DFT results

r²SCAN gives Al:ZrO2 in the antipolar Pbca phase, 6.25 cation% Al, with compensating V_O on 1.56% of O sites (film constrained in plane to the (001) net of the polar phase, biaxially strained by -2%, own lowest-energy orientation, alloy modeled by one Zr30Al2O63 SQS) (remark: not checked against measurements) a shortest cell edge in the pseudocubic setting of 4.953 Å, an intermediate edge length of the pseudocubic cell of 5.171 Å and a longest pseudocubic lattice constant of 5.247 Å.

r²SCAN+rVV10 predicts that Al:HfO2 in the antipolar Pbca phase, 6.25 cation% Al, with compensating V_O on 1.56% of O sites (film constrained in plane to the (001) net of the polar phase, biaxially strained by -1%, own lowest-energy orientation, alloy modeled by one Hf30Al2O63 SQS) (remark: not checked against measurements) has a shortest cell edge in the pseudocubic setting of 4.948 Å, an intermediate edge length of the pseudocubic cell of 5.042 Å and a longest pseudocubic lattice constant of 5.171 Å.

DFT-LDA predicts that antipolar orthorhombic (Pbca) ZrO2 with Sr on 6.25% of the cation sites and compensating vacancies on 3.12% of the O sites, with the dopants filling adjacent cation planes in turn, normal to the polar phase's b axis (Zr30Sr2O62 cell at its equilibrium lattice parameters) (remark: not checked against measurements) has a shortest cell edge in the pseudocubic setting of 4.999 Å, an intermediate edge length of the pseudocubic cell of 5.085 Å and a longest pseudocubic lattice constant of 5.229 Å.

r²SCAN gives t-phase ZrO2 (space group P42/nmc) with 6.25 cation% Ge (σ = 0, single SQS configuration, Zr30Ge2O64) (remark: not checked against measurements) a shortest cell edge in the pseudocubic setting of 5.081 Å, an intermediate edge length of the pseudocubic cell of 5.083 Å and a longest pseudocubic lattice constant of 5.231 Å.

DFT-LDA predicts that monoclinic (P21/c) HfO2 with Si on 6.25% of the cation sites (clamped to the polar phase's (111) plane at 0% biaxial strain, in its own lowest orientation, one quasi-random Hf30Si2O64 cell) (remark: not checked against measurements; the monoclinic phase is strongly distorted) has a shortest cell edge in the pseudocubic setting of 4.975 Å, an intermediate edge length of the pseudocubic cell of 5.108 Å and a longest pseudocubic lattice constant of 5.332 Å.

DFT-LDA gives antipolar orthorhombic (Pbca) ZrO2 with La on 12.5% of the cation sites and F on 6.25% of the anion sites (stress-free, one quasi-random Zr28La4O60F4 cell) (remark: not checked against measurements) a shortest cell edge in the pseudocubic setting of 5.082 Å, an intermediate edge length of the pseudocubic cell of 5.132 Å and a longest pseudocubic lattice constant of 5.263 Å.

GGA-PBEsol predicts that monoclinic P21/c HfO2 co-doped with Lu (12.5%) and Nb (12.5%) on the cation sublattice (σ = 0, single SQS configuration, Hf24Lu4Nb4O64) (remark: not checked against measurements) has a shortest cell edge in the pseudocubic setting of 5.103 Å, an intermediate edge length of the pseudocubic cell of 5.184 Å and a longest pseudocubic lattice constant of 5.275 Å.

HSE predicts that monoclinic (P21/c) Hf0.25Zr0.75O2 with uncompensated vacancies on 3.12% of the O sites (stress-free, one quasi-random Zr24Hf8O62 cell) (remark: not checked against measurements) has a shortest cell edge in the pseudocubic setting of 5.141 Å, an intermediate edge length of the pseudocubic cell of 5.189 Å and a longest pseudocubic lattice constant of 5.310 Å.

DFT-LDA gives t-phase HfO2 (space group P42/nmc) with 3.12 cation% Si (σ = 0, single SQS configuration, Hf31SiO64) (remark: not checked against measurements) a shortest cell edge in the pseudocubic setting of 4.999 Å, an intermediate edge length of the pseudocubic cell of 4.999 Å and a longest pseudocubic lattice constant of 5.090 Å.

GGA-PBEsol predicts that O-deficient monoclinic HfO2 (P21/c) with 6.25% of O sites vacant and uncompensated (Hf32O60 cell at its equilibrium lattice parameters) (remark: not checked against measurements) has a shortest cell edge in the pseudocubic setting of 5.082 Å, an intermediate edge length of the pseudocubic cell of 5.182 Å and a longest pseudocubic lattice constant of 5.230 Å.

r²SCAN+rVV10 predicts that tetragonal (P42/nmc) HfO2 with In on 6.25% of the cation sites and Ta on 6.25% of the cation sites (stress-free, one quasi-random Hf28In2Ta2O64 cell) (remark: not checked against measurements) has a shortest cell edge in the pseudocubic setting of 5.056 Å, an intermediate edge length of the pseudocubic cell of 5.057 Å and a longest pseudocubic lattice constant of 5.199 Å.

DFT-LDA gives HfO2:La (12.5 cat%) in the monoclinic P21/c phase with compensating V_O on 3.12% of sites (film constrained in plane to the (001) net of the polar phase, biaxially strained by -2%, own lowest-energy orientation, alloy modeled by one Hf28La4O62 SQS) (remark: not checked against measurements) a shortest cell edge in the pseudocubic setting of 4.948 Å, an intermediate edge length of the pseudocubic cell of 5.107 Å and a longest pseudocubic lattice constant of 5.379 Å.

GGA-PBEsol predicts that antipolar Pbca-Hf0.5Zr0.5O2 with 6.25% of the host cations replaced by cerium (film constrained in plane to the (001) net of the polar phase, biaxially strained by +1%, own lowest-energy orientation, alloy modeled by one Hf15Zr15Ce2O64 SQS) (remark: not checked against measurements) has a shortest cell edge in the pseudocubic setting of 4.998 Å, an intermediate edge length of the pseudocubic cell of 5.112 Å and a longest pseudocubic lattice constant of 5.313 Å.

r²SCAN+rVV10 predicts that non-polar orthorhombic (Pbcn) HfO2 with Y on 3.12% of the cation sites, Sc on 3.12% of the cation sites and compensating vacancies on 1.56% of the O sites (stress-free, one quasi-random Hf30YScO63 cell) (remark: not checked against measurements) has a shortest cell edge in the pseudocubic setting of 4.948 Å, an intermediate edge length of the pseudocubic cell of 5.197 Å and a longest pseudocubic lattice constant of 5.652 Å.

GGA-PBEsol gives Cd:HfO2 in the antipolar Pbca phase, 3.12 cation% Cd, with compensating V_O on 1.56% of O sites (σ = 0, single SQS configuration, Hf31CdO63) (remark: not checked against measurements) a shortest cell edge in the pseudocubic setting of 4.992 Å, an intermediate edge length of the pseudocubic cell of 5.065 Å and a longest pseudocubic lattice constant of 5.222 Å.

r²SCAN predicts that monoclinic P21/c HfO2 co-doped with Al (3.12%) and Ta (3.12%) on the cation sublattice (σ = 0, single SQS configuration, Hf30AlTaO64) (remark: not checked against measurements) has a shortest cell edge in the pseudocubic setting of 5.100 Å, an intermediate edge length of the pseudocubic cell of 5.154 Å and a longest pseudocubic lattice constant of 5.295 Å.

r²SCAN+rVV10 predicts that W-doped t-Hf0.5Zr0.5O2 (P42/nmc) with 6.25% of cation sites substituted and 3.12% of cation sites vacant for charge compensation (σ = 0, single SQS configuration, Zr15Hf14W2O64) (remark: not checked against measurements; the tetragonal cell is distorted, and is tetragonal only on average) has a shortest cell edge in the pseudocubic setting of 5.069 Å, an intermediate edge length of the pseudocubic cell of 5.078 Å and a longest pseudocubic lattice constant of 5.216 Å.

GGA-PBEsol gives non-polar orthorhombic HfO2 (space group Pbcn) doped with 6.25 cat.% Be and charge-balanced by oxygen vacancies on 3.12% of oxygen sites (σ = 0, single SQS configuration, Hf30Be2O62) (remark: not checked against measurements) a shortest cell edge in the pseudocubic setting of 4.971 Å, an intermediate edge length of the pseudocubic cell of 5.156 Å and a longest pseudocubic lattice constant of 5.610 Å.

DFT-LDA gives antipolar orthorhombic (Pbca) Hf0.5Zr0.5O2 with Be on 6.25% of the cation sites and compensating vacancies on 3.12% of the O sites (stress-free, one quasi-random Hf15Zr15Be2O62 cell) (remark: not checked against measurements) a shortest cell edge in the pseudocubic setting of 4.983 Å, an intermediate edge length of the pseudocubic cell of 5.035 Å and a longest pseudocubic lattice constant of 5.159 Å.

r²SCAN predicts that Hf0.5Zr0.5O2:Ba (3.12 cat%) in the monoclinic P21/c phase with compensating V_O on 1.56% of sites (film constrained in plane to the (001) net of the polar phase, biaxially strained by -2%, own lowest-energy orientation, alloy modeled by one Zr16Hf15BaO63 SQS) (remark: not checked against measurements) has a shortest cell edge in the pseudocubic setting of 4.953 Å, an intermediate edge length of the pseudocubic cell of 5.183 Å and a longest pseudocubic lattice constant of 5.385 Å.

r²SCAN+rVV10 gives ZrO2 in the monoclinic P21/c phase with cation-site fractions of 12.5% Al and 6.25% Ti and a compensating O-site vacancy fraction of 3.12% (σ = 0, single SQS configuration, Zr26Al4Ti2O62) (remark: not checked against measurements) a shortest cell edge in the pseudocubic setting of 5.101 Å, an intermediate edge length of the pseudocubic cell of 5.129 Å and a longest pseudocubic lattice constant of 5.303 Å.

GGA-PBEsol gives polar orthorhombic (Pca21) ZrO2 with Y on 6.25% of the cation sites and Ta on 6.25% of the cation sites (clamped to the polar phase's (001) plane at 0% biaxial strain, in its own lowest orientation, one quasi-random Zr28Y2Ta2O64 cell) (remark: not checked against measurements) a shortest cell edge in the pseudocubic setting of 5.059 Å, an intermediate edge length of the pseudocubic cell of 5.079 Å and a longest pseudocubic lattice constant of 5.260 Å.

DFT-LDA predicts that Hf0.5Zr0.5O2:Y (6.25 cat%) in the monoclinic P21/c phase with compensating V_O on 1.56% of sites (film constrained in plane to the (001) net of the polar phase, biaxially strained by 0%, own lowest-energy orientation, alloy modeled by one Hf15Zr15Y2O63 SQS) (remark: not checked against measurements) has a shortest cell edge in the pseudocubic setting of 5.012 Å, an intermediate edge length of the pseudocubic cell of 5.207 Å and a longest pseudocubic lattice constant of 5.252 Å.

GGA-PBEsol predicts that Al/Ta co-doped orthorhombic Pbcn Hf0.5Zr0.5O2 with 3.12% Al and 3.12% Ta on the cation sites (σ = 0, single SQS configuration, Hf15Zr15AlTaO64) (remark: not checked against measurements) has a shortest cell edge in the pseudocubic setting of 4.925 Å, an intermediate edge length of the pseudocubic cell of 5.178 Å and a longest pseudocubic lattice constant of 5.671 Å.